compound & functional & interfacial spacing d [Å] \\
\hline
Au(111) on Ti-terminated PbTiO$_3$(100) & r2SCAN+rVV10 & 2.53 \\
Bi(0001) on polar orthorhombic hafnia-type ZrO$_2$(110) & r2SCAN+rVV10 & 2.35 \\
Rh(111) on In2O3(0001) (corundum structure) & r2SCAN+rVV10 & 2.25 \\
Sb(0001) on BaO-terminated BaTiO$_3$(001) & r2SCAN+rVV10 & 3.72 \\
Cr(110) on polar orthorhombic hafnia-type HfO$_2$(110) & r2SCAN+rVV10 & 1.44 \\
Pb(001) on LaOBr(001) & r2SCAN+rVV10 & 3.61 \\
Au(111) on BaF$_2$(110) & r2SCAN+rVV10 & 2.98 \\
Cr(110) on YPO$_4$(100) & r2SCAN+rVV10 & 1.78 \\
Pt(001) on LiNbO$_3$(11$\bar{2}$0) & r2SCAN+rVV10 & 1.82 \\
Mo(110) on CaWO$_4$(001) & r2SCAN+rVV10 & 1.69 \\
Tl(0001) on corundum-type Al$_2$O$_3$(01$\bar{1}$2) & r2SCAN+rVV10 & 2.65 \\
Pd(001) on LiF(001) & r2SCAN+rVV10 & 2.73 \\